{"formula": "B2O3", "sg": "Cc", "xc": "r2SCAN, fully quasi-harmonic", "mean linear thermal expansion at 300 K in the full quasi-harmonic approximation by r2SCAN [10⁻⁶/K]": 47.5, "lab value": "B2O3 (amorphous): linear thermal expansion coefficient 15.5 10⁻⁶/K (298 K)"}
{"formula": "Ag2Te", "sg": "P212121", "xc": "r2SCAN+rVV10, fully quasi-harmonic", "mean linear thermal expansion at 300 K in the full quasi-harmonic approximation by r2SCAN [10⁻⁶/K]": 21.4}
{"formula": "scheelite CaO₄W", "xc": "r2SCAN, fully quasi-harmonic", "mean linear thermal expansion at 300 K in the full quasi-harmonic approximation by r2SCAN [10⁻⁶/K]": 12.7, "lab value": "linear thermal expansion coefficient 14.1 10⁻⁶/K (scheelite, polycrystal, 298 to 1123 K, dilatometry)"}
{"formula": "F₃LiV", "sg": "R32, rhombohedral", "xc": "r2SCAN+rVV10, fully quasi-harmonic", "mean linear thermal expansion at 300 K in the full quasi-harmonic approximation by r2SCAN [10⁻⁶/K]": 22.8}